Simulation summary

beta-WB [Cmcm], (100) surface, 7.9 Å film by DFT (PBEsol) -> work function 4.88 eV
Sr<sub>3</sub>Y<sub>2</sub>Pt<sub>4</sub> intermetallic [C2/m, monoclinic] by r2SCAN meta-GGA -> volume 27.5 Å³/atom